DFT results

tetragonal Sc6InN7 [I4/mmm, #139] | DD-RSH-CAM | computed band-gap energy: 1.29 eV
monoclinic In3GaSe3S [Cm, #8] | r2SCAN+D3(BJ) | shortest Se–neighbor distance in the first coordination shell: 2.455 Å | longest Se bond length in the first coordination shell: 2.653 Å
orthorhombic WMo2Pt [Ama2, #40], in the unit cell of TiMo2Pt | DFT (PBEsol) | mean density of states in a window of roughly ±0.2 eV centred on E_F: 0.915 states/eV per atom
orthorhombic Al2PSbO8 [Cmmm, #65] | DFT (r2SCAN) | a-axis length: 6.061 Å | unit-cell edge length b: 6.279 Å | c-axis length: 5.720 Å | ρ: 5.106 g/cm^3 | average distance from each atom to its closest neighbor: 1.795 Å
trigonal Ga3AlN2Sb2 [P3m1, #156] | DFT (r2SCAN) (remark: without LO-TO splitting) | highest phonon wavenumber at q = 0 (without LO–TO splitting): 713 cm-1
SiC [P-6m2] | rev-vdW-DF2 | computed band-gap energy: 1.59 eV [lab value: SiC (4H, P63mc): band gap = 3.2 eV (indirect)]
monoclinic ordered PbS0.2Te0.8 [C2/m, #12] | HSE12 | computed lowest direct bandgap: 1.244 eV
CsKLi2ZrS4 [P2] | DD-RSH-CAM | computed band-gap energy: 5.21 eV